compound; space group; system; theory; result
GeSi7; I-42m; +2% biaxial strain in the (001) plane; Tersoff (force field); "energy difference ΔE with respect to the unstrained lattice 7.031 meV per atom; average in-plane normal stress (+ tensile, − compressive) 2.729 GPa"
rhombohedral MgHg6Se5Te2; R3m; -2.4% (0001) biaxial strain; PET-OMAD-S+D3(BJ) (machine-learned potential); "energy difference ΔE with respect to the unstrained lattice 7.671 meV per atom; average in-plane normal stress (+ tensile, − compressive) -1.768 GPa"
zinc-blende CdSe; F-43m; +2.4% (110) biaxial strain; PBEsol+D3(BJ); "energy difference ΔE with respect to the unstrained lattice 7.804 meV per atom; average in-plane normal stress (+ tensile, − compressive) 1.933 GPa"
BaAg2SnS4; I222; -3.6% uniaxial strain along [010], other dimensions held; PBEsol; "energy difference ΔE with respect to the unstrained lattice 5.727 meV per atom; tension-positive uniaxial stress -2.260 GPa"
orthorhombic InVO4; Cmcm; +1.6% axial strain along [100] at fixed cross-section; PBEsol; "energy difference ΔE with respect to the unstrained lattice 2.151 meV per atom; tension-positive uniaxial stress 3.152 GPa"
orthorhombic Hg2Zn3S2Te3; Imm2; -2% uniaxial deformation along [100]; r2SCAN; "energy difference ΔE with respect to the unstrained lattice 2.149 meV per atom; tension-positive uniaxial stress -1.272 GPa"
trigonal InGa2P3; P3m1; +1.6% (0001) biaxial strain, out-of-plane dimension fixed; GFN1-xTB (tight binding); "energy difference ΔE with respect to the unstrained lattice 5.972 meV per atom; average in-plane normal stress (+ tensile, − compressive) 2.461 GPa"
B20 RuGe; P213; +2% uniaxial strain along [111], other dimensions held; PET-OMat-S (machine-learned potential); "energy difference ΔE with respect to the unstrained lattice 5.216 meV per atom; tension-positive uniaxial stress 5.534 GPa"
monoclinic In2BNP2; Cm; -1.5% uniaxial deformation along [001]; r2SCAN; "energy difference ΔE with respect to the unstrained lattice 1.451 meV per atom; tension-positive uniaxial stress -1.816 GPa"
monoclinic CaSbO2Cl; P21/m; -2% (001) biaxial strain; PBEsol+D3(BJ); "energy difference ΔE with respect to the unstrained lattice 4.849 meV per atom; average in-plane normal stress (+ tensile, − compressive) -2.055 GPa"
InAlSb2; P-4m2; +1.6% biaxial strain in the (001) plane; LAK; "energy difference ΔE with respect to the unstrained lattice 4.151 meV per atom; average in-plane normal stress (+ tensile, − compressive) 1.190 GPa"
tetragonal BeTe; P42/mnm; +1% uniaxial deformation along [110]; SevenNet-l3i5 (machine-learned potential); "energy difference ΔE with respect to the unstrained lattice 0.243 meV per atom; tension-positive uniaxial stress 0.326 GPa"